Calculated properties

gallium on the aluminum site near the Al2O3/Al0.25Ga0.75N(0001) interface (amorphous Al2O3 on Al0.25Ga0.75N(000-1) (N face), interface no. 2, 3.1 Å from the interface into the Al2O3, site with 4 O nearest neighbours) was studied in HISS (remark: one site in one model; shallow levels aren't counted), where its stable charge across the gap of Al0.25Ga0.75N equals 0.00 e.
Si on Ga's site near the interface of Si3N4 on the polar faces of Al0.25Ga0.75N (3.9 Å into the Al0.25Ga0.75N from interface 2, the N face, (000-1), of Al0.25Ga0.75N against Si3N4, at a site bonded to 4 N) was studied in HISS (remark: one site in one model; shallow levels aren't counted), where its stable charge across the gap of Al0.25Ga0.75N equals 1 e.